In2Ga2Bi2AsSb (C2)
functional: PBEsol+D3
remark: doubtful: it includes the strain energy of another functional's geometry
enthalpy of formation: -0.04 eV/atom

FeBi2PbO6 (R3), R3 order with 29% unlike pairs
functional: HSE06
remark: doubtful: it includes the strain energy of another functional's geometry
enthalpy of formation: -1.13 eV/atom

In4GaAs4P (R3m)
functional: r2SCAN
enthalpy of formation: -0.36 eV/atom

Tl2Bi2Se5 (P-3m1)
functional: r²SCAN+rVV10
enthalpy of formation: -0.38 eV/atom

VNbTaO6 (P42nm)
functional: r2SCAN
remark: not the ground state
enthalpy of formation: -2.94 eV/atom

Na5CuAs2 (R-3m)
functional: PBEsol
enthalpy of formation: -0.34 eV/atom

LaRuCrSi2 (I-4m2)
functional: TPSS
remark: doubtful: it includes the strain energy of another functional's geometry
enthalpy of formation: -0.61 eV/atom

CdI2-type tin(IV) selenide
functional: rev-vdW-DF2
enthalpy of formation: -0.35 eV/atom
experimental value: formation enthalpy -124.7 kJ/mol (298 K)

SrAu3Ga (P4/nmm)
functional: SevenNet-0 (machine-learned potential)
enthalpy of formation: -0.58 eV/atom

Cu2Ga2S5 (P63/mmc)
functional: r²SCAN+rVV10
enthalpy of formation: -0.56 eV/atom

IrAsS (Pmn21)
functional: r2SCAN
enthalpy of formation: -0.68 eV/atom

ZnGeAs2 (P-4m2)
functional: r2SCAN
enthalpy of formation: -0.21 eV/atom
experimental value: ZnGeAs2 (I-42d): formation enthalpy -73.2 kJ/mol

Ni2Co4Pd (R3m)
functional: PBEsol
enthalpy of formation: 0.07 eV/atom

SrPbIn2Al2Te8 (P422)
functional: PET-MAD-S 1.6 (machine-learned potential)
enthalpy of formation: -0.75 eV/atom

WMoSi4C6 (P3m1)
functional: rSCAN
remark: doubtful: it includes the strain energy of another functional's geometry
enthalpy of formation: 0.06 eV/atom

CoPt2Zn (P4mm)
functional: BLYP
remark: doubtful: it includes the strain energy of another functional's geometry
enthalpy of formation: -0.06 eV/atom

Mg8TiSi3Se16 (Pm)
functional: SOGGA
remark: doubtful: it includes the strain energy of another functional's geometry
enthalpy of formation: -0.92 eV/atom

LaY3Zn3Ga (R-3m), R-3m order with 50% unlike pairs
functional: r2SCAN
enthalpy of formation: -0.45 eV/atom

Cu2TiF6 (P-31m)
functional: r2SCAN
enthalpy of formation: -2.55 eV/atom

MgCd2ZnTe4 (R3m), R3m order with 30% unlike pairs
functional: LDA
remark: doubtful: it includes the strain energy of another functional's geometry
enthalpy of formation: -0.39 eV/atom

Ag2GeS3 (Cc)
functional: r²SCAN+rVV10
remark: doubtful: it includes the strain energy of another functional's geometry
enthalpy of formation: -0.33 eV/atom
experimental value: Ag2GeS3 (Cmc21): formation enthalpy -198 kJ/mol (298 K, EMF)

Sc2Fe9Ga (P4/mmm)
functional: PET-OMat-S (machine-learned potential)
enthalpy of formation: 0.02 eV/atom

CoCu6Al (P4/mmm)
functional: PET-OMat-S (machine-learned potential)
enthalpy of formation: -0.03 eV/atom

SiPtGe (Pnma)
functional: LDA
remark: doubtful: it includes the strain energy of another functional's geometry
enthalpy of formation: -0.27 eV/atom